Calculated properties

Compound, Symmetry, Theory, Magnetic moment [μB per atom]
CoSBr, Pmmn, r2SCAN+rVV10, 0.00